transition state in the aqueous cleavage of the Si-H bond of Si-H at a corner of a ten-atom cage cut from silicon and capped with H, as on a (111) face (a cluster model of silicon) by acid hydrolysis with H3O⁺, 3 further explicit waters, etchant at 1 mol/L, direct path with no adduct; at this point: Si-O forms, Si-H breaks and 2 H transfers; ωB97M-V/SMD//B3LYP-D4; WBI(Si–H_leaving) 0.39; intrinsic atomic orbital partial charge on the central silicon atom 0.46 e; IAO-derived partial atomic charge on the H being displaced -0.27 e; WBI(Si–O, forming) 0.51
the intermediate in the aqueous oxidation of the Si-H bond of SiH(SiH3)F-H (a cluster model of silicon) by H2O2, 3 further explicit waters, etchant at 1 mol/L, multistep oxidation; at this point: adduct; ωB97M-V/SMD//B3LYP-D4; WBI(Si–H_leaving) 0.88; intrinsic atomic orbital partial charge on the central silicon atom 0.92 e; IAO-derived partial atomic charge on the H being displaced -0.20 e; WBI of the newly formed Si–O bond 0.39